HSE06+D3 gives TlLaI (thallium lanthanum iodide) (space group P4/nmm, #129) an E_f of -1.01 eV/atom.
In the lab, Nb3Te4 (P63/m) shows a band gap of 0 eV (Nb3Te4 type, a metal, no gap). r2SCAN meta-GGA gives Nb3Te4 (niobium telluride) (space group P63/m, #176) a computed bandgap energy of 0.00 eV.